Computed values

HSE06 hybrid DFT predicts that a silicon–silicon defect pair (Si_Hf–Si_Hf) in HfZrO4 (HZO) (Pc) (polar orthorhombic phase, Hf and Zr in alternate (001) planes, charge +1, spin 1/2, about C1 symmetry, nucleus: Zr with 7 O at 2.04 to 2.33 Å, 2.33 Å from the atom with the most spin) (remark: a lower, rearranged state exists; the isotropic part lacks core polarization) has an axial hyperfine parameter b of ⁹¹Zr (defined by A∥ = a + 2b) of 0.38 MHz.
r²SCAN+rVV10 gives the reaction O-VCl3* + H2O → O-VCl2(OH)* + HCl (co-reactant's ligand exchange; following O-H* + VCl4 → O-VCl3* + HCl; the grafted V is bonded to one O and one OH of the surface) on α-cristobalite SiO2(101) with 4.9 single silanols per nm² (1.63 nm² cell) a V-O bond length of the newly formed bond in the product of 1.76 Å and a H-O bond length of the newly formed bond in the product of 0.97 Å.
r²SCAN+rVV10 gives acetylacetone (enol) adsorbed on bare WC(0001), ending in W (coverage 1.14 per nm², intact) an E_def,surf of 0.33 eV, an adsorbate strain energy (distortion/interaction analysis) of 2.73 eV, an interaction energy (E_int) of the distorted fragments, adsorbate and surface of -5.94 eV and a nonlocal vdW term of the adsorption energy of -0.81 eV.
HSE06 on r²SCAN geometries gives an O atom (bonded to 3 In and 1 Ga at 2.00 to 2.31 Å) in amorphous mixed oxide of indium, gallium and zinc in the atomic proportions 3:1:1 (defect-free, melt-quenched sample 6) (remark: such values missed their lab check; a learned potential made the glass) a ¹⁷O NMR quadrupolar coupling parameter C_Q of 2.98 MHz.